Computed values

Within r2SCAN+rVV10, the reaction Si-CH3 + HF → Si-F + CH4 of one molecule with one Si-CH3 bond in organosilicate glass (SiCOH) with one methyl group to each Si (modelled as Si22C22O33H66) (at one 1.85 Å bond picked for a low transition state, with the attacked Si bonded to 2 O and 2 C, and the leaving C to 3 H and 1 Si at angles of 111°, 111° and 113° to the bond, in the product) (remark: the glass is a bond-switching model) is found to have a distance between the attacked Si and the F of the molecule of 1.60 Å.
The reaction Si-CH3 + HF → Si-F + CH4 of one molecule with one Si-CH3 bond in hydrogenated a-SiC containing 42 atom % H (Si40C44H60 supercell) (at one 1.89 Å bond picked for a low product, with the attacked Si bonded to 4 C, and the leaving C to 3 H and 1 Si at angles of 104°, 109° and 122° to the bond, in the product) was studied in r2SCAN+rVV10 (remark: the glass is a bond-switching model), where its distance between the attacked Si and the F of the molecule equals 1.63 Å.
The reaction Si-CH3 + HF → Si-F + CH4 of one molecule with one Si-CH3 bond in organosilicate glass (SiCOH) with one methyl group to three Si (modelled as Si30C10O55H30) (at one 1.83 Å bond picked as typical, with the attacked Si bonded to 3 O and 1 C, and the leaving C to 3 H and 1 Si at angles of 110°, 110° and 112° to the bond, in the product) was studied in r2SCAN+rVV10 (remark: the glass is a bond-switching model), where its distance between the attacked Si and the F of the molecule equals 1.58 Å.